Calculated properties

Crystal, System, Theory, Remark, Result
zincblende SiGe, "interstitial B atom (B_{i}), ordered alloy, charge state 0, S = 1/2, approximately Cs symmetry", HSE06, this charge is never the stable one, total boron spin population 0.01 electrons; total germanium spin population 0.69 electrons; total silicon spin population 0.30 electrons
cubic boron nitride, "B self-interstitial (B_{i}), spin-1/2 defect with charge +2 in a roughly C_3v configuration", PBEsol on HSE06 geometries, this charge is never the stable one, total boron spin population 0.73 electrons; total nitrogen spin population 0.27 electrons